Calculated properties

Task: estimate the r2SCANh result for Ti<sub>2</sub>GaLiO<sub>6</sub> (space group R3).
Answer: calculated band gap E<sub>g</sub> 4.8 eV

Q: What does r2SCAN+U give for NiKO<sub>2</sub> (space group Pbca)?
A: The largest atom-resolved magnetic moment is 1.81 Bohr magnetons, the magnetization is 0.00 T and the energy gain of the FM state over the most stable alternative spin configuration is -187 meV per magnetic atom.

Q: What does DFT-HSE06 give for Ga<sub>3</sub>InMg<sub>4</sub>Sb<sub>4</sub>Se<sub>4</sub> (space group Pm)?
A: The calculated band gap E<sub>g</sub> is 1.0 eV.

Q: What does r2SCAN+rVV10 give for PbSi2O6 (space group C2/c)?
A: The V/N is 13 A^3/atom.

Q: What does DFT-r2SCAN give for cubic spinel Zn2GeO4 (space group Fd-3m)?
A: The r2SCAN-calculated ε<sub>inf</sub> is 4.12.

Q: What does r2SCAN with independent particles and HSE06's gap, at 2000 nm give for Ti2SnO6 (space group C2/c) (gap: HSE06, wavelength: 2000, thickness: 500)?
A: The refractive index at 2000 nm (for photon energies below the direct gap) is 2.21 and the birefringence Δn at 2000 nm for a photon energy below the direct gap is 0.072.

Task: estimate the DFT-r2SCAN result for the (10-13) surface of LuMg2S3 (space group P-3m1).
Answer: surface energy 0.6 J m⁻²

Q: What does DFT-r2SCAN give for SnAu<sub>2</sub>Sb (space group P-6m2)?
A: The incompressibility is 89 GPa.

Task: estimate the DFT-PBEsol result for SnScBa<sub>4</sub>Sb<sub>2</sub>O<sub>12</sub> (space group R-3m).
Answer: V/N 14 A^3/atom

Task: estimate the DFT (LDA) result for the RhCo<sub>7</sub>Sc<sub>8</sub> (111) surface (space group Pm-3m) (nonmagnetic calculation).
Answer: surface energy 2.1 J m⁻²

Q: What does r2SCAN+rVV10 give for SnMgCu<sub>2</sub>PbTe<sub>4</sub> (space group Cm)?
A: The magnetization M is 0.0 μB per atom.

Q: What does DFT-HSE06 give for Sc<sub>2</sub>S<sub>3</sub> (space group C2/m)?
A: The calculated band gap E<sub>g</sub> is 1.7 eV.
In the lab, Sc2S3 (Fddd) shows a band gap of 2.8 eV.

Q: What does r2SCAN with the coupling to phonons give for Nb2B2C (space group R-3m) (spin-orbit: if heavy)?
A: The Sommerfeld coefficient γ (r2SCAN, SOC-corrected where applicable) is 7.25 mJ/(mol K²).

Task: estimate the r2SCAN+rVV10 result for the (001) surface of TiNb2Te (space group P4/nmm).
Answer: vacuum work function 4.2 eV

Q: What does DFT-r2SCAN give for the CdBaO<sub>2</sub> (101) surface (space group Pnma)?
A: The surface energy is 0.8 J m⁻².

Task: estimate the r2SCAN+rVV10 result for lithium-intercalated graphite (LiC<sub>6</sub>).
Answer: V/N 8 A^3/atom